Computed values

compound, symmetry, functional, formation enthalpy [eV per atom]
MgCd₃Te₂Se₂, Cmm2, PBEsol, -0.59